Simulation summary

crystal	space group	method	result
TlGaTe2	I4/mcm	derived from perturbation theory for the dielectric response (r2SCAN)	largest principal refractive index 3.53; average Born effective charge of Tl 2.54 e
VO2F	Cc	derived from perturbation theory for the dielectric response (r2SCAN)	largest principal refractive index 2.57; maximum principal-axis Born charge Z* for V 7.96 e